When YbB2O4Cl (P-1) is calculated with DFT-r2SCAN, the B–O nearest-neighbor distance is 1.33 Å, the Yb–O nearest-neighbor distance is 2.21 Å and the Yb–Cl nearest-neighbor distance is 2.68 Å.

We ran r2SCAN+rVV10 on Th₂RuSe (R3̄m, No. 166) and found that its Th–Ru nearest-neighbor distance is 2.82 Å and its Th–Se nearest-neighbor distance is 3.16 Å.

We ran DFT-r2SCAN on NpNi₄Hg (F4̄3m, No. 216) and found that its shortest Ni–Ni distance is 2.46 Å, its Ni–Hg nearest-neighbor distance is 2.90 Å and its Np–Ni nearest-neighbor distance is 2.90 Å.

We ran DFT-r2SCAN on Ba5CaMg4 (P4/mmm) and found that its Ba–Mg nearest-neighbor distance is 3.76 Å and its Ba–Ca nearest-neighbor distance is 4.25 Å.

When Ca₂FeSn₂ (C2/m, No. 12) is calculated with DFT-r2SCAN, the Fe–Sn nearest-neighbor distance is 2.65 Å and the Ca–Sn nearest-neighbor distance is 3.17 Å.

We ran DFT-r2SCAN on Mg₄RhIrGe₂ (P6̄m2, No. 187) and found that its Ir–Ge nearest-neighbor distance is 2.47 Å, its Rh–Ge nearest-neighbor distance is 2.47 Å and its shortest Mg–Mg distance is 2.86 Å.

We ran r2SCAN+rVV10 on K2LiPa3S8 (Cm) and found that its Pa–S nearest-neighbor distance is 2.64 Å, its Li–S nearest-neighbor distance is 2.65 Å and its K–S nearest-neighbor distance is 3.16 Å.

We ran DFT-r2SCAN on GdRu₂B₂ (Fddd, No. 70) and found that its Ru–B nearest-neighbor distance is 2.06 Å and its Gd–B nearest-neighbor distance is 2.80 Å.

We ran r2SCAN+rVV10 on Tl₄Sb₂S₅ (Cm, No. 8) and found that its Sb–S nearest-neighbor distance is 2.42 Å and its Tl–S nearest-neighbor distance is 2.95 Å.

When BaAt₂·2H₂O (C2/c, No. 15) is calculated with DFT-r2SCAN, the O–H nearest-neighbor distance is 0.98 Å, the H–At nearest-neighbor distance is 2.74 Å and the Ba–O nearest-neighbor distance is 2.87 Å.

We ran DFT-r2SCAN on TiTaMnRh (P4mm, No. 99) and found that its Ti–Mn nearest-neighbor distance is 2.59 Å, its Ta–Mn nearest-neighbor distance is 2.61 Å and its Ti–Rh nearest-neighbor distance is 2.68 Å.

When In3AsS2 (Immm) is calculated with DFT-r2SCAN, the In–S nearest-neighbor distance is 2.75 Å and the In–As nearest-neighbor distance is 2.81 Å.